DFT results

r²SCAN+rVV10 predicts that hexagonal Mo-Co compound Mo₄Co₃ (P6/mmm) has a density of states within about 0.4 eV of the Fermi energy of 1.019 states/eV per atom.
DFT (LDA) predicts that Si substituting for S (site 3 of 3) in Ta2PdS6 (C2/m) (1 in 18) (remark: doubtful: it includes the strain energy of another functional's geometry) has a ΔE_sub of 2.43 eV.
hybrid DFT (HSE06) predicts that the (101̄1) facet of rhombohedral sodium manganese trichloride (NaMnCl₃) (R3̄) (film 10.8 angstroms in thickness) has a magnetic moment of 1.00 μB/atom.
DFT-PBEsol gives tin at the niobium position (Sn_Nb) in tetragonal niobium oxide Nb₄O₅ (P4₂/nmc) (substituted fraction x = 1/16) a density of states within about 0.4 eV of the Fermi energy of 0.336 states/eV per atom.
r²SCAN+SOC predicts that the (100) facet of orthorhombic Au-Sn-Bi compound Au₂SnBi (Pmmn) (film 8.8 angstroms in thickness) has a surface energy γ of 0.62 J m⁻².
r²SCAN+rVV10 gives the (100) facet of monoclinic Pb₃SSeTe (C2/m) (film 6.5 angstroms in thickness) (remark: doubtful: the gap is so narrow that the bands may be crossed or inverted) a calculated E_gap of 0.11 eV.
DFT-PBEsol predicts that a (001) film of Ra2AuO3 (about 13 Å thick (on the ordered crystal's own axes), with Ca for the outermost Ra) has a calculated E_gap of 0.00 eV.
hybrid DFT (HSE06) predicts that NbNi2 (P63/mmc) has a density of states within about 0.4 eV of the Fermi energy of 0.979 states/eV per atom.
AM05 gives tetragonal BaSrSnGeN₄ (I4̄) a mean atomic volume of 16.4 Å^3/atom.
vdW-DF2 predicts that a neutral Y-on-Ca antisite in CaY2Al9 (R-3m) (48-atom cell, from the pure elements) has an energy of formation of -0.13 eV.
DFT (r2SCAN) gives orthorhombic Nb-Co-Cu compound Nb₂Co₃Cu (Ama2) a density of states within about 0.4 eV of the Fermi energy of 0.868 states/eV per atom, a spin polarization P close to the Fermi level of -3.49 % and a largest on-site spin moment of 1.803 μB.
PET-OMat-S (machine-learned potential) gives hexagonal La-Rh-Ni-Sn compound La₃Rh₂NiSn₃ (P6̄2m) a B0 of 88 GPa.
PET-OMat-S (machine-learned potential) predicts that the (111) facet of cubic magnesium rhodium carbide Mg₂Rh₆C (Fm3̄m) (film 4.5 angstroms in thickness) has a surface energy γ of 1.74 J m⁻².
hybrid DFT (HSE06) gives neutral interstitial barium (Baᵢ) in rhombohedral sodium barium niobium oxide NaBa₃NbO₆ (R3̄c) (supercell size: 44 atoms) a calculated widest band gap in the vicinity of the Fermi level of 4.502 eV and a calculated energy gap between occupied and unoccupied states of 0.000 eV.
DFT-PBEsol gives tetragonal Ca-Ir-Zn compound CaIr₂Zn₄ (I4/mmm) a formation enthalpy of -0.28 eV/atom.
DFT-PBEsol gives indium at the tin position (In_Sn) in hexagonal Zr-Pb-Sn compound Zr₅Pb₃Sn (P6₃/mcm) (substituted fraction x = 1/4) a ΔE_sub of 0.54 eV.
r²SCAN+D3(BJ) gives the (010) facet of monoclinic InAl₃P₂As₂ (Cm) (film 10.0 angstroms in thickness) a CBM depth below vacuum of 4.35 eV.
r²SCAN+D3(BJ) gives phosphorus at the sulfur position (P_S) (site 3 of 4) in orthorhombic tungsten molybdenum vanadium sulfide W₂MoVS₈ (Imm2) (substituted fraction x = 1/16) a ΔE_sub of 2.03 eV.
DFT-PBEsol gives rhodium at the cobalt position (Rh_Co) in hexagonal iron cobalt silicide FeCoSi (P6̄2m) (substituted fraction x = 1/9) a density of states within about 0.4 eV of the Fermi energy of 0.886 states/eV per atom, a spin polarization P close to the Fermi level of -50.60 %, a total spin magnetic moment of the cell of 24.23 μB and a largest on-site spin moment of 2.356 μB.
DFT (r2SCAN) predicts that tetragonal Mg-Sc-Ir compound MgSc₅Ir₄ (P4/mmm) has a formation enthalpy of -0.94 eV/atom.
DFT (r2SCAN) gives a neutral silicon-site vacancy (V_Si) (site 1 of 2) in monoclinic SnSi₃O₈ (C2) (supercell size: 24 atoms) (remark: doubtful) a largest on-site spin moment of 0.805 μB.
DFT (LDA) predicts that Sn substituting for As (site 2 of 3) in In6NAs5 (Cm) (1 in 15) has a calculated energy gap between occupied and unoccupied states of 0.000 eV.
HSE06+D3 predicts that a 2D form of rhombohedral Bi₂SSe₂ (R3m) (number of layers: 2) has an electron effective mass of 0.13 m₀.
DFT-PBEsol gives orthorhombic V-Fe-Pt compound V₂Fe₃Pt₃ (C222) (remark: doubtful) a calculated E_gap of 0.00 eV.